{"compound": "Sr₃In₂P₄", "space_group": "Pnnm", "system": "substitutional carbon on the phosphorus site (C_P), 4g site at (0.24, 0.57, 0), under growth conditions most favorable to the defect", "method": "r2SCAN+rVV10 with HSE06 band edges", "formation energy with Fermi level in mid gap [eV]": 3.12}
{"compound": "Sr₂RhF₈ (010)", "space_group": "C2/m", "system": "top layer 2 F, then Sr₂RhF₄, from the bulk band edges", "method": "hybrid DFT (HSE06)", "electron affinity [eV]": 6.40}
{"compound": "α-quartz SiO2", "space_group": "P3221", "system": "B on Si's site next to B on Si's site", "method": "PBE0", "transition level above valence band (-1/-2) [eV]": 4.33}
{"compound": "Sr₂In₂O₅ (100)", "space_group": "C2/m", "system": "top layer O, then SrO", "method": "DFT (r2SCAN)", "calculated gap at face [eV]": 1.92}
{"compound": "Cu₄TiSe₄ (112)", "space_group": "I4̄2m", "system": "top layer Ti, then 4 Se, from the bulk band edges", "method": "DFT (r2SCAN)", "electron affinity [eV]": 2.68}
{"compound": "10H-SiC", "space_group": "P3m1", "system": "P on C's site, site 1a at 0 0 0.68", "expt.": "SiC (6H, P63mc): defect level below the conduction band 0.085 eV (for P, donor, shallower of two levels); SiC (phase not stated): defect level below the conduction band 120 meV (for P, donor, cubic site)", "method": "r2SCAN with HSE06 band edges", "transition level above valence band (+1/0) [eV]": 2.84, "transition level below conduction band (+1/0) [eV]": 0.06}
{"compound": "LaY2Ni9", "space_group": "R-3m", "system": "(10-11) surface, ending in half a plane of La over Ni", "method": "DFT (r2SCAN)", "work function [eV]": 3.04}
{"compound": "SrSnV₂O₈", "space_group": "C2/c", "system": "tin vacancy (Vac_Sn)", "method": "r2SCAN with HSE06 band edges", "remark": "further charges may be stable", "transition level above valence band (0/-1) [eV]": 1.91, "transition level below conduction band (0/-1) [eV]": 2.94, "transition level above valence band (-1/-2) [eV]": 2.88, "transition level below conduction band (-1/-2) [eV]": 1.98, "transition level above valence band (-2/-4) [eV]": 3.24, "transition level below conduction band (-2/-4) [eV]": 1.62}
{"compound": "Ta₃GaC₂", "space_group": "P6₃/mmc", "system": "dilute P dopant", "method": "DFT (r2SCAN)", "remark": "it replaces Ga", "heat of solution at saturation [eV]": 1.68, "change of volume [Å³ per solute atom]": -3.2}
{"compound": "ilmenite-type silver bismuthate (0001)", "system": "top layer Ag, then 3 O", "method": "DFT (r2SCAN)", "surface energy [J/m2]": 0.28}
{"compound": "ScPtAl (101)", "space_group": "Pnma", "system": "top layer ScPt, then Sc", "method": "DFT (r2SCAN)", "tensile surface stress averaged over directions [N/m]": 2.0}
{"compound": "TiO2(B)", "space_group": "C2/m", "system": "(001) surface, ending in O over O and Ti2O", "method": "DFT (r2SCAN)", "filled surface states above valence top [eV]": 0.27, "tensile surface stress averaged over directions [N/m]": 3.7}
{"compound": "Fe₃Ni (101̄1)", "space_group": "R3̄m", "system": "top layer FeNi, then 2 Fe", "method": "DFT (r2SCAN)", "work function [eV]": 4.27}
{"compound": "YScIr2", "space_group": "P4/mmm", "system": "(001) surface, ending in half a plane of Y over Ir", "method": "DFT (r2SCAN)", "surface energy [J/m2]": 1.85}
{"compound": "Ni2GeO4", "space_group": "Fd-3m", "system": "(311) surface, ending in half a plane of Ni over 4 O", "method": "r2SCAN+U", "filled surface states above valence top [eV]": 1.09, "empty surface states below conduction bottom [eV]": 0.57, "tensile surface stress averaged over directions [N/m]": -0.1}
{"compound": "Ca4Hf4O11", "space_group": "Pm", "system": "(010) surface, ending in 2 O over 2 Hf, 2 O and Ca2O2, from the bulk band edges", "method": "DFT (r2SCAN)", "electron affinity [eV]": 1.57}
{"compound": "wurtzite gallium(III) nitride", "space_group": "P6₃mc", "system": "arsenic-carbon pair (As_N–C_Ga)", "method": "DFT (r2SCAN)", "remark": "As_N–C_Ga(+5) may not be converged; As_N–C_Ga can rearrange into a lower defect", "metastable transition level above valence band (+5/+4) [eV]": -0.11}
{"compound": "Pb₄ZrTi₃O₁₂ (PZT 25/75)", "space_group": "I4mm", "system": "(110) slab, top layer half a plane of O, then Pb and, on the other side, top layer half a plane of O, then Pb₂ZrTiO₂", "method": "DFT (r2SCAN)", "mean surface energy [J/m²]": 1.00, "mean tensile surface stress averaged over directions [N/m]": -0.5}
{"compound": "MAX-phase Ti₂GaC (101̄1)", "system": "top layer half a plane of C, then Ga", "method": "DFT (r2SCAN)", "surface energy [J/m2]": 2.28}
{"compound": "C₁₅H₁₅NO₈", "space_group": "P1̄", "method": "r2SCAN+rVV10 with HSE06 band edges", "remark": "Its two limits cross in one growth, so at every Fermi level some native defect's formation energy is below zero, and by these energies the crystal would disorder or decompose in that growth", "p type limit above valence band [eV]": 1.31, "n type limit below conduction band [eV]": 3.20}
{"compound": "Sc₅Ge₃ (101̄0)", "space_group": "P6₃/mcm", "system": "top layer Sc, then Sc and Ge", "method": "DFT (r2SCAN)", "work function [eV]": 3.08}
{"compound": "cubic scandium(III) oxide (110)", "space_group": "Ia3̄", "system": "top layer ScO₂, then Sc₂O₂, from the bulk band edges", "method": "hybrid DFT (HSE06)", "electron affinity [eV]": 0.90}
{"compound": "Mn₄GaAl (11̄0)", "space_group": "P1̄", "system": "top layer GaAl, then 2 Mn and, on the other side, top layer 2 Mn, then 2 Mn", "method": "DFT (r2SCAN)", "mean surface energy [J/m²]": 1.68, "mean tensile surface stress averaged over directions [N/m]": 1.6}
{"compound": "Ca2AgBiS4", "space_group": "Fmm2", "system": "Li on Ca's site", "method": "hybrid DFT (HSE06)", "remark": "further charges may be stable", "transition level above valence band (0/-1) [eV]": 0.00, "transition level below conduction band (0/-1) [eV]": 1.31}